Calculated properties

RhAl (rhodium aluminide) (Pm-3m), antisite disorder, S_LRO = 0.91, versus 1 for the ordered crystal and 0 for random site occupancy
functional: GGA-PBEsol
g(E_F), electronic density of states per atom at the Fermi level: 0.35 states/(eV atom)
E − E_perfect per atom: 0.117 eV atom⁻¹

4H-silicon carbide, B in an interstitial position, spin magnetic moments of 0 and 1 μB in charge states +1 and 0, respectively, metastable in charge state +1
functional: HSE
remark: one charge is never the lowest (negative U); such energies were too low in their lab check
vertical emission energy for radiative electron capture at charge state +1: 0.66 eV
vertical electron photoionization energy of the defect in charge state 0: 1.66 eV
vertical emission energy for radiative hole capture at charge state 0: 1.48 eV
vertical optical transition energy for hole ionization at q = +1: 2.48 eV

Ga DB backed by three N atoms near the interface of Si3N4 with the polar faces of GaN, 0.6 Å into the GaN from interface 1, the Ga face, (0001), of GaN against Si3N4, total charge +1, reaction: Ga-H + H on an anion → bare Ga + H2
functional: HSE06 + transition-state theory with a kT/h prefactor
remark: one path at one site in one model; not checked against measurements
decadic logarithm of the forward rate constant in 1/s, corrected for zero-point energy, at 125 °C: 10.3
decadic logarithm of the forward rate constant in 1/s, corrected for zero-point energy, at 400 °C: 11.6
base-10 logarithm of the reverse rate constant (s⁻¹) including zero-point energy at 125 °C: 1.6
base-10 logarithm of the reverse rate constant (s⁻¹) including zero-point energy at 400 °C: 6.4

aqueous-phase Si-Si bond-breaking reaction of HF with SiH2(OH)-Si(SiH3)(GeH3)2 (a model compound for SiGe), 3 additional explicit waters, etchant concentration 1 mol/L, associative mechanism, alternative to the lowest-energy path located
functional: ωB97M-V/C-PCM//B3LYP-D4
remark: this method missed its lab check
Gibbs energy of activation at 25 °C taken as the largest increase from the reactants or any preceding minimum: 83.6 kJ/mol

gas-phase electron-impact dissociative ionization e + PbF4 → PbF3⁺ + F + 2e
functional: PBE0-D3(BJ)//ωB97X-D3(BJ)
remark: not checked against measurements
0 K thermochemical threshold energy: 13.80 eV

the reaction Al(C2H5)Cl2* → Al(C2H5)Cl* + Cl* on Al/Co-terminated CoAl(110)
functional: r2SCAN+rVV10//rev-vdW-DF2
remark: this method puts whole depositions too far uphill; the slab's lower magnetic state isn't used
energy change of the surface reaction, each species adsorbed on its own: -0.66 eV

amorphous Al2O3 surface with an OH density of 7.2 nm⁻², bis(ethylcyclopentadienyl)ruthenium adsorbed on a full inhibitor layer of acetic acid (bound by AcOH + OH* → C2H3O2* + H2O; 5.4 per nm²), less one molecule per cell,, 1.11 nm² of surface per supercell
functional: rev-vdW-DF2//r2SCAN+rVV10
remark: not checked against measurements; includes a rearrangement of the surface; one patch of a glass that a learned potential made; the reference layer relaxed to a lower form; the slab has a lower form
molecular E_ads, negative for exothermic adsorption: -0.80 eV

H-terminated Si0.5Ge0.5(001)-(2×1) apart from the reaction site, pseudomorphically strained to Si (−2.0%), reaction Ge2H6(g) → GeH3* + GeH3* (dissociative adsorption) at the two atoms of one dimer (bare Ge and bare Ge), slab model with a 2.36 nm² lateral cell
functional: RPBE//r2SCAN+rVV10
remark: not checked against measurements; one random arrangement of the alloy; other bonds change too; the product isn't quite the equation's
product energy referenced to the separated reactants: 0.10 eV

amorphous SiO2 (1.4 free OH nm⁻²), one impact of a neutral 50 eV Ar atom, incident at 30° from the normal, on a line that passes 1.84 Å from O 1.0 Å below the top and 1.53 Å from O 2.8 Å below the top, slab at 0 K, at the moment of the greatest force on the projectile
functional: r2SCAN+rVV10 on r2SCAN geometries
remark: not checked against measurements; one trajectory, not a mean; a learned potential made the glass
potential energy relative to the slab at rest and the projectile at infinity: 19.37 eV

NH on Al-terminated RuAl(100)
functional: optB88-vdW//rev-vdW-DF2
remark: the same calculation in rev-vdW-DF2 missed its lab check
formation energy (reference species: NH3(g), H2(g)): -0.35 eV

iridium interstitial in amorphous Ni60Nb40, initially placed in the largest voids and relaxed, averaged over sites
functional: RPBE on r2SCAN geometries
remark: the same calculation in r2SCAN missed its lab check; a learned potential made the glass; single hops understate the barrier to diffusion
minimum migration energy for one hop: 1.41 eV

Sr-site-substituted SrTiO3 in the perovskite structure (2 Ca per 8 f.u.), disorder modeled by one quasirandom supercell at zero stress
functional: DFT-LDA
remark: not checked against measurements; the perovskite cell's tilts and polarity may come from its cation order
energy with respect to 0.75 SrTiO3 + 0.25 CaTiO3 in their perovskite phases: 55.1 meV per formula unit

pair of neutral Fe and Bi atoms in vacuum, lowest-energy state found, zero impact parameter, as a function of c.m. collision energy
functional: scalar-relativistic Hartree-Fock
remark: not checked against measurements; lacks spin-orbit coupling, which matters here
r_min at 1 eV: 2.356 angstrom
r_min at 3 eV: 2.099 angstrom
r_min at 10 eV: 1.777 angstrom
r_min at 30 eV: 1.484 angstrom
r_min at 100 eV: 1.178 angstrom
r_min at 300 eV: 0.910 angstrom

gaseous HCS, name: thioformyl radical
functional: ωB97M-V//ωB97X-D3(BJ)
adiabatic IE: 7.58 eV

otherwise H-passivated Ge(110) surface, reaction SiCl4(g) → SiCl3* + Cl* (dissociative adsorption) at two bonded surface atoms (bare Ge and bare Ge), slab model with a 1.36 nm² lateral cell
functional: transition-state theory on r2SCAN+rVV10
remark: this method missed its lab check on barriers
log₁₀ of the rate of crossing the barrier from the gas, per free site, in s⁻¹, at p = 1 Torr and T = 300 °C: -1.5
log₁₀ of the rate of crossing the barrier from the gas, per free site, in s⁻¹, at p = 1 Torr and T = 400 °C: -1.1
log₁₀ of the rate of crossing the barrier from the gas, per free site, in s⁻¹, at p = 1 Torr and T = 500 °C: -0.8
log₁₀ of the first-order rate constant for reaction from the adsorbed state, in s⁻¹, at 300 °C: 6.6
log₁₀ of the first-order rate constant for reaction from the adsorbed state, in s⁻¹, at 400 °C: 7.3
log₁₀ of the first-order rate constant for reaction from the adsorbed state, in s⁻¹, at 500 °C: 7.9

elementary step cyclo[CH2CH2CH2CH2CH2]* → cyclo[CH2CH2CH2CH2CH]* + H* on the Ir(211) surface
functional: RPBE//rev-vdW-DF2
remark: not checked against measurements
energy change of the surface reaction, each species adsorbed on its own: -0.36 eV

non-crystalline InGaZnO4 formed by cooling at 3 kelvin per picosecond, Zn atom (bonded to 4 O at 1.99 to 2.14 Å), defect-free quenched configuration #2
functional: LAK on r2SCAN geometries
remark: such values missed their lab check; a learned potential made the glass
⁶⁷Zn quadrupolar coupling constant C_Q: -7.0 MHz

gas-phase dissociative electron attachment e⁻ + SiH3(OSiMe3) → SiH3 + OSiMe3⁻
functional: r2SCAN-D4//ωB97X-D3(BJ)
remark: not checked against measurements
0 K thermochemical threshold energy: 2.39 eV

Si2ON2 (Cmc21), Co on Si's site
functional: HSE
Co–O nearest-neighbour bond length for charge -2: 1.86 angstrom
magnitude of the Co displacement from its lattice site for defect charge -2: 0.13 angstrom

Al at an W site in a-Ta40W35Si25, mean across local environments, one per site
functional: r²SCAN
remark: not checked against measurements; a learned potential made the glass; only 2 sites gave a value
E_sub with μ_Al and μ_W set to the bulk elements: -0.24 eV

a-In–Ga–Zn–O with cation ratio In:Ga:Zn = 2:1:1, O atom (bonded to 1 In and 2 Ga; 2.33 Å from the defect) at an O vacancy holding one H (charge -1; as H on metal; the missing O was bonded to 3 In and 1 Ga; nearest metals In at 1.8 Å, In at 2.4 Å, Ga at 2.6 Å, In at 3.5 Å and In at 3.6 Å)
functional: r²SCAN
remark: such values missed their lab check; a learned potential made the glass; it may ionize in a larger cell; metals trap two of the electrons, and in HSE06 such forms are almost never as stable as charge +1; includes a lasting rearrangement of the glass
electric quadrupole coupling constant C_Q of the O-17 nucleus: 3.35 MHz
EFG asymmetry parameter η: 0.85

gaseous Co(CO)3(NO), name: tricarbonyl(nitrosyl)cobalt
functional: ωB97M-V//ωB97X-D3(BJ)
remark: not checked against measurements; spin-contaminated
adiabatic IE: 7.56 eV
vertical electron affinity (VEA): 0.56 eV
adiabatic electron affinity (AEA): 1.12 eV
anion vertical detachment energy: 1.88 eV

Cu (Fm-3m), cleavage through a sheet of Sn on Cu sites in the (110) plane, 2.77 Sn per nm² or 1 per 4 primitive cells of the plane, neutral cell, cut between atomic planes 1.26 Å apart
functional: r²SCAN
remark: this method missed its lab check
segregation energy per Sn atom from the bulk to the relaxed fracture surface (negative for an embrittler): -1.63 eV
relative change in relaxed W_sep vs. the pure crystal: -19.7 %

an isolated pair of neutral Pd and Pb atoms, lowest electronic state found, head-on collision, by centre-of-mass energy
functional: scalar-relativistic Hartree-Fock
remark: not checked against measurements
r_min at 300 eV: 1.017 angstrom
r_min at 1000 eV: 0.760 angstrom
r_min at 3000 eV: 0.558 angstrom